Simulation summary

Zr2WTi3 (R-3m, no. 166) was studied in vdW-DF2, where its electronic density of states near the Fermi level (within about 0.2 eV) equals 1.970 states/eV per atom.